Computed values

1. HfMoN2 (space group P-6m2), (11-20) face, d_slab = 8.8 Å: r2SCAN density of states within about 0.2 eV of the Fermi level 0.450 states/eV per atom
2. Au2CuZn4 (space group R-3m), (0001) face, d_slab = 20.4 Å: WC density of states within about 0.2 eV of the Fermi level 0.264 states/eV per atom
3. BaGeAs (space group P-6m2), (11-20) face, d_slab = 9.2 Å: r2SCAN+SOC density of states within about 0.2 eV of the Fermi level 0.369 states/eV per atom
4. Sc3RuAl3Sn2 (space group P-62m), (10-10) face, d_slab = 18.0 Å: HISS density of states within about 0.2 eV of the Fermi level 0.176 states/eV per atom
5. Cu2SnP2 (space group P-3m1), (11-20) surface, 7.6 Å film: HSE06 density of states within about 0.2 eV of the Fermi level 0.389 states/eV per atom
6. IrSnSe4 (space group C2/m), sheet, 4 layers: LDA density of states within about 0.2 eV of the Fermi level 0.596 states/eV per atom
7. CaY4Pt5, thin (101)-oriented layer, parent-cubic {510} orientation, thickness of about 10 Å, with replacement of the outermost platinum by nickel: BLYP density of states within about 0.2 eV of the Fermi level 0.594 states/eV per atom
8. LaCuIrGe2 (space group I-4m2), (100) face, d_slab = 8.3 Å: HSE06 density of states within about 0.2 eV of the Fermi level 0.404 states/eV per atom
9. RuFeIr4 (space group Pmmm), (110) face, d_slab = 8.7 Å: TASK density of states within about 0.2 eV of the Fermi level 0.998 states/eV per atom, spin polarisation near the Fermi level -9.33 %, largest spin moment on one atom 3.394 μB
10. SrMgAu5 (space group I-4m2), (100) face, d_slab = 7.1 Å: HSE06 density of states within about 0.2 eV of the Fermi level 0.270 states/eV per atom
11. NpOI (space group P4/nmm), free-standing 2D crystal, 2L: rVV10+SOC (remark: doubtful) density of states within about 0.2 eV of the Fermi level 1.252 states/eV per atom
12. InVO4, thin (001)-oriented layer, about 7 Å thick, with selenium in place of the outermost oxygen: r2SCAN density of states within about 0.2 eV of the Fermi level 0.320 states/eV per atom, spin polarisation near the Fermi level 78.22 %, largest spin moment on one atom 1.216 μB
13. Nb2RuAl3 (space group P63/mmc), (10-10) face, d_slab = 8.9 Å: r2SCAN density of states within about 0.2 eV of the Fermi level 0.584 states/eV per atom
14. HfAuZn4 (space group P6/mmm), (11-20) face, d_slab = 4.3 Å: HISS density of states within about 0.2 eV of the Fermi level 0.434 states/eV per atom
15. Ta2WN3 (space group P-6m2), (11-20) surface, 5.8 Å film: HSE06 density of states within about 0.2 eV of the Fermi level 0.386 states/eV per atom
16. Ca2YZn3 (space group P4/mmm), (110) face, d_slab = 10.1 Å: HSE06 density of states within about 0.2 eV of the Fermi level 0.522 states/eV per atom
17. NiAgCu2 (space group R3m), (11-20) face, d_slab = 5.3 Å: r2SCAN density of states within about 0.2 eV of the Fermi level 0.539 states/eV per atom, largest spin moment on one atom 0.724 μB
18. SmPdZn (space group P-62m): r2SCAN density of states within about 0.2 eV of the Fermi level 1.237 states/eV per atom, spin polarisation near the Fermi level 67.61 %, largest spin moment on one atom 5.333 μB
19. SrRhNiSb2 (space group P4/nmm), (100) surface, 4.5 Å film: PBEsol density of states within about 0.2 eV of the Fermi level 0.846 states/eV per atom
20. Ba4MgIn (space group P4/mmm): PBEsol (remark: doubtful) density of states within about 0.2 eV of the Fermi level 0.856 states/eV per atom
21. La4As2TeS (space group Imma), (110) face, d_slab = 9.2 Å: HSE06 (remark: doubtful) density of states within about 0.2 eV of the Fermi level 0.272 states/eV per atom
22. Sc2Ta3C4 (space group C2/m), (001) face, d_slab = 6.9 Å: PBEsol density of states within about 0.2 eV of the Fermi level 0.593 states/eV per atom
23. FeIrGa (space group P-62m): LDA density of states within about 0.2 eV of the Fermi level 0.616 states/eV per atom, spin polarisation near the Fermi level -22.99 %, largest spin moment on one atom 2.639 μB
24. Sc2InN (space group P63/mmc), (10-10) surface, 14.0 Å film: BEEF-vdW density of states within about 0.2 eV of the Fermi level 0.711 states/eV per atom
25. FeCoNi3 (space group R3m): PBEsol density of states within about 0.2 eV of the Fermi level 1.032 states/eV per atom, spin polarisation near the Fermi level -62.90 %, shear modulus (Hill average) 106.9 GPa, Young's modulus (Hill average) 276.2 GPa, elastic constant C11 392.8 GPa, elastic constant C12 152.1 GPa
26. RuGaO4, thin (001)-oriented layer, ~8 Å thick ({101} of the parent tetragonal lattice), outermost O replaced by Se: HSE06 density of states within about 0.2 eV of the Fermi level 0.246 states/eV per atom
27. RhPdAs (space group P4/nmm): MS-B86bl density of states within about 0.2 eV of the Fermi level 0.153 states/eV per atom
28. InGaNAs (space group Cm): r2SCAN density of states within about 0.2 eV of the Fermi level 0.105 states/eV per atom
29. Hf2NbGa, (110) film, about 7 Å thick, with Zn for the outermost Ga: HSE06 (remark: doubtful) density of states within about 0.2 eV of the Fermi level 0.765 states/eV per atom
30. CaMgCu (space group P-62m), (10-10) surface, 6.5 Å film: PBEsol density of states within about 0.2 eV of the Fermi level 0.596 states/eV per atom
31. YRhAu2 (space group I-4m2), (100) face, d_slab = 12.5 Å: r2SCAN+SOC density of states within about 0.2 eV of the Fermi level 0.389 states/eV per atom
32. HfNbCN (space group P3m1), (11-20) surface, 7.8 Å film: r2SCAN density of states within about 0.2 eV of the Fermi level 0.472 states/eV per atom